When Sc on Si's site next to interstitial F in 4H-SiC (P63mc) (4H polytype, charge -1, spin 1/2, on the quasi-cubic site of Si, about C1 symmetry, nucleus: C with 3 Si at 1.81 to 1.92 Å and 1 Sc at 2.26 Å, with the most spin) is calculated with DD-PBE0 on HSE06 geometries (remark: this charge is never the stable one), the ¹³C Fermi contact term a is 52.3 MHz, the ¹³C anisotropic hyperfine parameter b (A∥ = a + 2b) is 53.4 MHz and the spin density integrated over the atom's Voronoi cell is 0.564 electrons.

When a suspended 1.03 nm diameter [21̄1̄0]-oriented nanowire of hexagonal titanium (Ti) (P6₃/mmc, no. 194) (14 atoms per unit cell) is calculated with r2SCAN (remark: not checked against measurements; magnetic here, unlike the bulk, perhaps spuriously), the energy per atom relative to the bulk crystal at 0 K is 0.887 eV/atom and the excess energy per unit nominal surface area at 0 K is 2.11 J m-2.

We ran harmonic transition-state theory on r2SCAN+rVV10//rev-vdW-DF2 on the reaction Ni(cyclo[C(CHCH3)CHCHCHCH])(EtCp)* → Ni(EtCp)* + cyclo[C(CHCH3)CHCHCHCH]* on Ni/Si-terminated NiSi(010) (axes b < a < c) (remark: the same calculation in rev-vdW-DF2 missed its lab check on barriers; an adsorbate's ring lies on the surface, and has nearly left its metal; the surface itself rearranges) and found that its base-10 logarithm of the forward reaction rate constant in s⁻¹ at 200 °C is 7.8, its base-10 logarithm of the forward reaction rate constant in s⁻¹ at 300 °C is 8.9 and its base-10 logarithm of the forward reaction rate constant in s⁻¹ at 400 °C is 9.7.

We ran binary-encounter-Bethe (BEB) theory on Hartree-Fock orbitals with an ωB97M-V threshold on gaseous Co(acac)(C2H4) (name: (acetylacetonato)(ethylene)cobalt) (remark: not checked against measurements) and found that its k_ion (Maxwellian electrons, k_BT = 2 eV) is 6.7e-16 m³/s, its k_ion (Maxwellian electrons, k_BT = 3 eV) is 4.3e-15 m³/s, its k_ion (Maxwellian electrons, k_BT = 5 eV) is 2.5e-14 m³/s and its k_ion (Maxwellian electrons, k_BT = 10 eV) is 1.3e-13 m³/s.

When a surface Hf atom (bonded to 6 O, and to O of the adsorbate; 1.2 Å below the adsorbate-free surface's top heavy atom) beside intact adsorbed RuO4 on bare monoclinic-phase HfO₂ (001) substrate (adsorbed at a surface density of 0.95 × 10¹⁴ per cm²) is calculated with r2SCAN ΔSCF on r2SCAN+rVV10 geometries (remark: its lab check passed, but had no case like this; the surface is metastable, as it has a lower form; its calibration, in a metal, may not carry over; a bond of the surface opens; less sure for a transition metal in a compound), the Hf 4f7/2 binding energy (referenced to the vacuum level of the adsorbate-free surface, calibrated to one measured line) is 21.98 eV.

When V_O + N near the interface of a-HfO₂ on a-In₂O₃ (1.0 angstroms inside the HfO₂ (amorphous) from interface 1) is calculated with r2SCAN (remark: one site in one model; the defect moves or rebonds away from this site; includes a wider rearrangement of the stack; the same calculation in HSE06 missed its lab check), the Fermi level above the amorphous In₂O₃ VBM at which charge states +5 and +4 have equal formation energy is 0.55 eV and the Fermi level above the amorphous In₂O₃ VBM at which charge states +4 and +2 have equal formation energy is 1.01 eV.

We ran PBE0-D3(BJ)//ωB97X-D3(BJ) on the gas-phase oxidative addition Ir(EtCp)(CO) + CH4 → IrH(EtCp)(CH3)(CO) (remark: the same calculation in ωB97M-V missed its lab check on transition metals' reaction enthalpies; strong spin-orbit coupling is left out) and found that its ΔH_rxn at 298 K is -159.2 kJ mol⁻¹.

When the complex formed by F incorporated on the O sublattice and an interstitial H atom in C-type yttrium oxide (charge -1, spin 1/2, about C1 symmetry, nucleus: F with 4 Y at 2.35 to 2.46 Å and 1 H at 2.48 Å, part of the defect, 2.35 Å from the atom with the most spin) is calculated with HSE06 (remark: in a test radical the isotropic part was over 25% off the all-electron value), the smallest-magnitude ¹⁹F HFC tensor principal component is 6.50 MHz, the ¹⁹F principal hyperfine coupling constant (intermediate in magnitude) is 9.15 MHz, the largest-magnitude principal value of the ¹⁹F hyperfine tensor is 12.8 MHz and the core-polarisation correction to a_iso(¹⁹F) is -0.96 MHz.

We ran HSE06-D3(BJ)//r2SCAN+rVV10 on the reaction SiH(NMe2)3 → SiH(NMe2)2* + NMe2* (dissociative adsorption) on bare monoclinic ZrO2(-111) (1.33 nm² cell) and found that its calculated initial band gap E_g of the thin slab with its surface states is 5.25 eV, its slab HOMO energy vs. vacuum before reaction is -7.57 eV, its vacuum-referenced LUMO level of the slab prior to the reaction is -2.32 eV and its calculated post-reaction bandgap of the thin slab with surface states included and the products still adsorbed is 3.42 eV.

When an interstitial Ti atom in cubic boron arsenide (defect conc. 1E20/cm3, q = +1, 3 unpaired e⁻, excl. free-carrier scattering) is calculated with r2SCAN + T-matrix and Boltzmann transport (remark: this method missed its lab check on dopants that give free carriers; leaves out scattering by the defect's spin or reorientation), the average phonon-defect scattering rate at 1.5 THz due to force-constant changes only is 0.25 ns⁻¹, the average phonon-defect scattering rate at 2 THz due to force-constant changes only is 0.86 ns⁻¹, the average phonon-defect scattering rate at 3 THz due to force-constant changes only is 5.8 ns⁻¹, the average phonon-defect scattering rate at 4 THz due to force-constant changes only is 44 ns⁻¹, the average phonon-defect scattering rate at 6 THz due to force-constant changes only is 120 ns⁻¹ and the average phonon-defect scattering rate at 8 THz due to force-constant changes only is 100 ns⁻¹.

When the complex formed by Ca incorporated on the Al sublattice and an interstitial H atom in wurtzite aluminum nitride (P6₃mc, no. 186) (charge -1, spin 1/2, about Cs symmetry, nucleus: Al with 4 N at 1.82 to 1.91 Å, 3.91 Å from the atom with the most spin, mean of 2 alike) is calculated with HSE06 (remark: this charge is never the stable one; the isotropic part lacks core polarization), the a_iso(²⁷Al) is 37.6 MHz and the ²⁷Al dipolar hyperfine coupling b (A_∥ = a_iso + 2b) is 3.91 MHz.

When anatase TiO₂ (I41/amd) with Cl at 0.781% of the O positions and a dopant density of 4.6 × 10²⁰ /cm³ (neutral dopant superlattice, lattice fixed at the undoped r2SCAN value, C_s site, without SOC) is calculated with LAK on r2SCAN geometries (remark: not checked against measurements; another form is close in energy, and other methods may prefer it), the Fermi level relative to the conduction band minimum in the rigid-band model of the undoped host with the same number of electrons is 0.206 eV and the Fermi-level density of states N(E_F) for the same number of electrons in rigid host bands is 3.7e+21 per eV per cm³.

We ran harmonic transition-state theory on optB88-vdW//rev-vdW-DF2 on the reaction Mo(CH2CHCH2)Cp(CO)2* → MoCp(CO)2* + CH2CHCH2* on Mo(110) precovered with 4.6 O per nm² (surface cell area 1.75 nm²) (remark: the same calculation in rev-vdW-DF2 missed its lab check on clean surfaces' barriers; may be too fast, as any rise to the separated fragments isn't counted) and found that its base-10 logarithm of the forward reaction rate constant in s⁻¹ at 200 °C is 8.2, its base-10 logarithm of the forward reaction rate constant in s⁻¹ at 300 °C is 9.0 and its base-10 logarithm of the forward reaction rate constant in s⁻¹ at 400 °C is 9.5.

We ran r2SCAN+rVV10//rev-vdW-DF2 on SiH3SiH2SiH2 adsorbed on Si-terminated tetragonal MoSi2(112) precovered with 3.6 (Cp) per nm² (1.65 nm² cell) (remark: the same calculation in rev-vdW-DF2 missed its lab check on clean surfaces; the layer rearranges into a higher form than its reference, and a lower one may exist; the search may have missed a lower arrangement of the layer) and found that its E_form using SiH₄ gas and H₂ gas as references is -0.07 eV.

We ran HSE06 on r2SCAN geometries on an In atom (bonded to 5 O; 3.88 Å from the defect) at an O vacancy holding two H (charge 0; as two H on metals; the missing O was bonded to 3 In and 1 Ga; nearest metals In at 1.9 Å, In at 2.1 Å, Ga at 2.4 Å, In at 2.5 Å and In at 3.9 Å) in a-In-Ga-O (cation ratio In:Ga = 1:1) (remark: such values missed their lab check, which had only other elements; a learned potential made the glass; the sign means little, as η is near 1) and found that its ¹¹⁵In C_Q is -131 MHz.

We ran HSE06 on the complex formed by F incorporated on the O sublattice and N incorporated on the O sublattice in cubic magnesium oxide (MgO) (Fm3̄m, no. 225) (charge +1, spin 1/2, about C2 symmetry, nucleus: N with 6 Mg at 2.10 to 2.17 Å, part of the defect and with the most spin) and found that its ¹⁴N Fermi contact hyperfine constant is 11.2 MHz, its dipolar hyperfine coupling T of ¹⁴N (A∥ = A_iso + 2T) is 35.6 MHz, its ¹⁴N NQCC is 6.84 MHz, its quadrupolar asymmetry parameter η_Q is 0.02, its spin density integrated over the atom's Voronoi cell is 0.785 electrons and its local s-channel spin population (PAW-sphere projection) is 0.015 electrons.

When Os incorporated on the Ge sublattice in tetragonal germanium dioxide (total magnetic moment 2 μB for q = 0 and 1 μB for q = -1) is calculated with r2SCAN (remark: one charge would lose its carrier to a band; such values missed their lab check), the photoluminescence linewidth at 0 K for recombination of a valence-band hole with the defect in charge state -1 is 0.56 eV.

When an antiparallel bilayer of GaSe-type InS on SnSe₂ in AbC BaaB stacking (atomic planes listed from the bottom, A/B/C for anions, layers strained to share one in-plane unit cell) is calculated with r2SCAN+rVV10 (remark: not checked against measurements), the VB maximum at 0.25 of the Γ-to-M segment (upper vacuum level set to zero) is -6.419 eV, the fraction of the VBM state localized on layer 1 from the bottom is 100 %, the fraction of the VBM state localized on layer 2 from the bottom is 0.00 %, the vacuum-aligned CBM at M (top-side vacuum reference) is -5.328 eV, the projected weight of the lowest-energy conduction band state on layer 1 from the bottom is 98 % and the projected weight of the lowest-energy conduction band state on layer 2 from the bottom is 2 %.

When an In atom (neighbours O at 2.06, 2.14, 2.17, 2.25, 2.27 and 2.37 Å; nearest metal Zn at 2.96 Å; 5.86 Å from the defect) at an O vacancy holding one H (charge 0; as H on metal; the missing O was bonded to 3 Ga; nearest metals Ga at 1.7 Å, Ga at 1.9 Å, Ga at 2.2 Å, Ga at 3.0 Å and Zn at 3.4 Å) in non-crystalline InGaZnO₄ formed by cooling at 3 kelvin per picosecond is calculated with HSE06 on r2SCAN geometries (remark: a learned potential made the glass; this form is never the stable one in HSE06), the l = 0 component of the spin population in the atom's PAW augmentation sphere is 0.001 electrons, the p component of the local spin magnetization in the PAW sphere is 0.002 electrons and the d-projected spin population within the atomic PAW sphere is 0.001 electrons.

When interstitially incorporated Ni in amorphous Ta₂O₅ (charge state 0, averaged over cells) is calculated with HSE06 on r2SCAN geometries (remark: not checked against measurements; a learned potential made the glass), the ΔE‡ for 10 Å migration from the lowest-energy site is 1.24 eV.

We ran RPBE//rev-vdW-DF2 on the reaction SiHCl₃* → SiCl₃* + H* on Ru/Si-terminated CsCl-type RuSi(110) with 16.5 Ru per nm² preadsorbed (surface cell area 0.97 nm²) (remark: the program warned about an electronic state; the clean surface's value is doubtful; the saddle is mainly another motion than the bond's breaking; the top lies below the separated reactants or products) and found that its change in apparent activation energy relative to the clean surface, both measured from the gas phase is -0.06 eV.

When an ordered monolayer of the amine C10H6F17N (R-NH2 → RNH2*, R = 1H,1H,2H,2H-perfluorodecyl) on unmodified copper (100) (molecules packed at 2.25 per nm², 1 to a cell) is calculated with optB88-vdW on rev-vdW-DF2 geometries (remark: this kind of calculation missed its lab check; such changes were mostly too negative; noisy by about 0.05 eV), the work function change upon coating is -0.98 eV.

When gaseous Sb(SiMe3) (name: (trimethylsilyl)antimony) is calculated with binary-encounter-Bethe (BEB) theory on G0W0 levels//ωB97X-D3(BJ) (remark: this method missed its lab check), the maximum total ionisation cross section by electron impact is 18.8 Å².

We ran r2SCAN on InP (F-43m) with N on 3.12% of the P sites (6.1×10²⁰ cm⁻³) (periodic array of neutral dopants, at the undoped r2SCAN+rVV10 lattice, no spin-orbit coupling) (remark: not checked against measurements) and found that its doping-induced shift of the lowest level of the split conduction band edge is -0.399 eV, its spectral weight of the lowest level of the split conduction band edge is 72 %, its doping-induced shift of the second-lowest level of the split conduction band edge is 0.502 eV and its unfolding weight of the second CBM sublevel in order of increasing energy is 23 %.